Simulation summary

B8 AlAs, +1% [0001] uniaxial strain; LDA+SOC; N(E) within ~0.2 eV of EF 0.215 states/eV per atom; mean Fermi velocity ⟨vF⟩ 6.380 10⁵ m/s
trigonal Ni2NdMgP2 (P-3m1); PBEsol; N(E) within ~0.2 eV of EF 1.003 states/eV per atom; degree of spin polarisation around EF 48.35 %; maximum local spin moment 3.077 Bohr magnetons
monoclinic NbTaPtTe6 (Cm), (001)-plane biaxial strain: +3%, cell clamped out of plane; rVV10; N(E) within ~0.2 eV of EF 0.293 states/eV per atom; ΔE vs. the undeformed cell 11.64 meV per atom; direction-averaged in-plane stress σip (positive for tension) 1.981 GPa
monoclinic Ag5Si (C2/m); PBEsol; N(E) within ~0.2 eV of EF 0.256 states/eV per atom
tetragonal Ga2PtSrSi (I4mm), 5 GPa; SCAN; N(E) within ~0.2 eV of EF 0.360 states/eV per atom
rhombohedral ScSmP2 (R-3m); PBEsol+SOC; N(E) within ~0.2 eV of EF 2.446 states/eV per atom; maximum local spin moment 5.150 Bohr magnetons; largest magnitude of the atomic orbital moment μL 2.145 Bohr magnetons
rhombohedral CoFeTi2Sb2 (R3m); MS2; N(E) within ~0.2 eV of EF 0.422 states/eV per atom; degree of spin polarisation around EF -96.43 %; maximum local spin moment 1.438 Bohr magnetons
trigonal Cu2LuAs2 (P-3m1); LDA+U; N(E) within ~0.2 eV of EF 0.392 states/eV per atom
rhombohedral GaNiRu2Sc4 (R-3m); r²SCAN; N(E) within ~0.2 eV of EF 0.444 states/eV per atom
rhombohedral CuRu3Y2 (R-3m), biaxial ε∥ = +2.4%, (0001) plane; WC; N(E) within ~0.2 eV of EF 1.166 states/eV per atom
hexagonal Hg3Pt2Y3 (P-62m); HSE06; N(E) within ~0.2 eV of EF 0.461 states/eV per atom
D019 Ir3Mo, +3% [1-100] uniaxial strain, lateral dimensions fixed; PBEsol; N(E) within ~0.2 eV of EF 0.622 states/eV per atom; ΔE vs. the undeformed cell 23.90 meV per atom; uniaxial stress (+ tensile, − compressive) 17.51 GPa
orthorhombic Ti2NaO4 (Imm2); vdW-DF2; N(E) within ~0.2 eV of EF 0.213 states/eV per atom; total energy with respect to the Pnma structure 69.09 meV per atom
monoclinic Hf2O3 (C2/m); r²SCAN; N(E) within ~0.2 eV of EF 0.322 states/eV per atom; modulus of rigidity (Hill average) 64.74 GPa; Hill-averaged Young's modulus 171.2 GPa; VRH Poisson's ratio 0.322; longitudinal acoustic velocity (polycrystalline average) 4.859 km/s; isotropic aggregate VS 2.488 km/s
rhombohedral Ga3Zn3Hf (R-3m); PBEsol+SOC; N(E) within ~0.2 eV of EF 0.275 states/eV per atom
Pt2NiAgAl6 (P3m1); r2SCAN+rVV10; N(E) within ~0.2 eV of EF 0.186 states/eV per atom